Calculated properties

Calculations on an ordered substitutional alloy with Sn occupying 1/16 of the Ge sites in Ge [Fd-3m, cubic] (neutral Ge15Sn cell of symmetry R3m) with r²SCAN (remark: good to about 1 Å³) yield a volume change per Sn atom relative to the pure host of 11.6 Å³.